Calculated properties

We ran PBEsol on the wurtzite BP (101̄0) surface (8.3 Å film) and found that its ionization potential is 5.1 eV. We ran PET-MAD-S 1.6 (machine-learned potential) on Au6AsPS6 in R3 and found that its bulk modulus is 29 GPa. We ran PBEsol on Se(As) in In₃AsSb₂ in P3m1, trigonal (1 in 4) and found that its lattice constant a is 4.548 Å, its lattice constant c is 11.03 Å, its mean distance from the doped site to its 4 nearest neighbours is 2.792 Å and its change in volume per atom is 1.372 %. When a (112̄0) slab of hafnium nitride (HfN) in P6₃mc, hexagonal (3.5 Å film) is calculated with rev-vdW-DF2, the density of states within about 0.2 eV of the Fermi level is 0.482 states/eV per atom. When a two-dimensional (2D) nanosheet of ordered PtS₀.₅Se₁.₅ in Pm, monoclinic (1 layer) is calculated with PBE (remark: doubtful), the ionization potential is 6.0 eV. We ran HSEsol on a (1 1 0) slab of mercury telluride (HgTe) in F4̄3m, cubic (11.5 Å film) and found that its ionization potential is 5.3 eV. In experiments on HgTe (F-43m), the ionisation energy is 5.5 eV (photoelectric threshold). When the t-ZrO₂ (1 0 0) surface (9.1 Å film) is calculated with HSE06@PBE, the calculated band gap is 4.7 eV. Experimentally, bulk ZrO2 (tetragonal, P42/nmc) has a band gap of 5.8 eV. When chromium molybdenum silicide (CrMo₅Si₂) in P4̄m2, tetragonal is calculated with PBE, the volume is 14 Å³ per atom. We ran LDA on a (0 1 0) slab of Ni-Cu compound NiCu₃ in C2/m, monoclinic (7.5 Å film) (remark: doubtful) and found that its density of states within about 0.2 eV of the Fermi level is 0.447 states/eV per atom. When P substituting for Se in MgZn2S2Se in P3m1 (under +1.5% of biaxial strain in the (0001) plane (on the ordered crystal's own axes), 1 in 4) is calculated with RPBE (remark: doubtful: the moment doesn't fit the electron count, so bands are partly filled on this k-mesh), the net spin moment of the cell is 0.556 μB and the largest spin moment on one atom is 0.235 μB. When barium copper arsenide (BaCu₂As₂) in I4/mmm, tetragonal is calculated with PBEsol+D3 (remark: doubtful: it includes the strain energy of another functional's geometry), the energy of formation is -0.5 eV per atom. When the ordered Hg₀.₅Zn₀.₅S (112̄0) surface in P3m1, trigonal (3.9 Å film) is calculated with PBE, the ionization potential is 6.1 eV. When the (11-20) surface of MgZnSSe in P3m1 (4.0 Å film) is calculated with r2SCAN, the mean distance to the nearest neighbour is 2.336 Å, the distance between the film's outermost nuclei is 2.649 Å and the shortest distance between two atoms is 2.254 Å. We ran PBE on a (112̄0) slab of tantalum niobium carbide (TaNbC) in P3m1, trigonal (4.7 Å film) and found that its work function is 3.1 eV. When a sheet of PbBr2 is calculated with HSE06, the electron affinity is 4.0 eV. We ran PET-OMAD-S (machine-learned potential) on hexagonal LaCl₃ and found that its volume is 27 Å³ per atom.